First-principles data

CdPbSnTe3 [Imm2, orthorhombic], (100) slab, 4.4 Å film / DFT-LDA (remark: doubtful: it includes the strain energy of another functional's geometry) / γ_surf: 0.36 J/m^2
CaZn [Pm-3m], (110) surface, 5.1 Å film / r²SCAN+rVV10 / γ_surf: 0.78 J/m^2
C4TaW2Zr [P21/m, monoclinic], (100) slab, 11.9 Å film / SevenNet-0 (machine-learned potential) / γ_surf: 2.83 J/m^2
CuMoNi2 [P4/mmm, tetragonal], (110) slab, 3.7 Å film / DFT-LDA (remark: doubtful: it includes the strain energy of another functional's geometry) / γ_surf: 2.76 J/m^2
GaPt2Zr2 [C2/c, monoclinic], (100) slab, 8.8 Å film / DFT (PBEsol) / γ_surf: 2.07 J/m^2
Cu2MnRh5 [I4/mmm, tetragonal], (100) slab, 9.4 Å film / PET-OMat-S (machine-learned potential) / γ_surf: 2.12 J/m^2
AlAuTi [I4mm, tetragonal], (110) slab, 6.2 Å film / r2SCAN meta-GGA / γ_surf: 1.56 J/m^2
Ba5Ca [P4/mmm, tetragonal], (110) slab, 10.3 Å film / r²SCAN+SOC (remark: doubtful: it includes the strain energy of another functional's geometry) / γ_surf: 0.35 J/m^2
MoPt5V4 [P4/mmm, tetragonal], (110) slab, 7.6 Å film / HSE06 hybrid DFT (remark: doubtful: it includes the strain energy of another functional's geometry) / γ_surf: 2.88 J/m^2
Al2In3NP4 [Cm, monoclinic], (010) slab, 3.9 Å film / MACE-MPA-0+D3(BJ) (machine-learned potential) / γ_surf: 0.80 J/m^2
SeTe2Zn3 [P63mc, hexagonal], (10-10) slab, 3.6 Å film / HSE06 hybrid DFT / γ_surf: 0.20 J/m^2
MgPd4Pt [Cmmm, orthorhombic], (100) slab, 5.9 Å film / EAM (force field) / γ_surf: 1.36 J/m^2
SnTa [P213, cubic], (001) slab, 8.1 Å film / DFT (PBEsol) / γ_surf: 1.55 J/m^2
scheelite scandium vanadate, (001) slab, 7.9 Å film / r²SCAN+D3(BJ) / γ_surf: 0.92 J/m^2
rhodium(III) oxide(II), (100) slab, 10.8 Å film / CHGNet 0.3.0 (machine-learned potential) / γ_surf: 0.63 J/m^2
Ca2CuNi [R3m, rhombohedral], (11-20) slab, 8.1 Å film / mBEEF (remark: doubtful: it includes the strain energy of another functional's geometry) / γ_surf: 0.83 J/m^2
L21 AlAu2Sc, (110) slab, 9.2 Å film / MS-B86bl (remark: doubtful: it includes the strain energy of another functional's geometry) / γ_surf: 1.16 J/m^2
La3ZnIn2 [P-3m1], (10-10) surface, 14.1 Å film / DFT (PBEsol) / γ_surf: 0.94 J/m^2
arsenopyrite-type AsFeSe, (110) slab, 11.8 Å film / r²SCAN+rVV10 (remark: doubtful: it includes the strain energy of another functional's geometry) / γ_surf: 1.49 J/m^2
Ag2Ca4GaZn [R-3m, rhombohedral], (11-20) slab, 10.3 Å film / WC (remark: doubtful: it includes the strain energy of another functional's geometry) / γ_surf: 0.85 J/m^2
Al6Ni [R-3, rhombohedral], (10-11) slab, 13.8 Å film / DFT-LDA (remark: doubtful: it includes the strain energy of another functional's geometry) / γ_surf: 1.17 J/m^2
Au2Ni [C2/m, monoclinic], (001) slab, 20.1 Å film / MACE-MPA-0 (machine-learned potential) / γ_surf: 0.95 J/m^2
VAlO3 [P21/m], (100) surface, 14.7 Å film / HSE06 hybrid DFT (remark: not the ground state) / γ_surf: 1.57 J/m^2
ordered AgTe0.5S1.5 [Cc, monoclinic], (010) slab, 17.0 Å film / r2SCAN meta-GGA / γ_surf: 0.28 J/m^2
F4O2Rb2Te [I4/m, tetragonal], (101) slab, 20.4 Å film / HSE06 hybrid DFT / γ_surf: 0.10 J/m^2
AgCu5Ni [R3m, rhombohedral], (11-20) slab, 3.9 Å film / DFT (PBEsol) / γ_surf: 1.77 J/m^2
BaScAuSe3 [P21/m], (010) surface, 8.1 Å film / HSE06 hybrid DFT / γ_surf: 0.43 J/m^2
Ag2Al [C2/c, monoclinic], (001) slab, 11.5 Å film / PET-OMAD-S (machine-learned potential) / γ_surf: 0.93 J/m^2
AgCdInS3 [Cm, monoclinic], (010) slab, 4.1 Å film / HSE06 hybrid DFT / γ_surf: 0.30 J/m^2
TaSnSe2 [P63/mmc], (11-20) surface, 6.8 Å film / PET-OMat-S (machine-learned potential) / γ_surf: 0.69 J/m^2
SrSc4Zn5 [P4/mmm], (110) surface, 4.8 Å film / SevenNet-0 (machine-learned potential) / γ_surf: 0.88 J/m^2
Al4Cr2Zr [I4/mmm, tetragonal], (101) slab, 11.8 Å film / DFT (PBEsol) / γ_surf: 1.82 J/m^2